When a two-dimensional structure of HfTiS₆ [Pm, no. 6] (number of layers: 1) is calculated with PBE+D3(BJ), the cleavage energy E_cl is 0.43 J m-2.

We ran PET-MAD-S 1.6+D3(BJ) (machine-learned potential) on a two-dimensional structure of HfSSe [P3m1, no. 156] (2-layer) and found that its cleavage energy E_cl is 0.35 J m-2.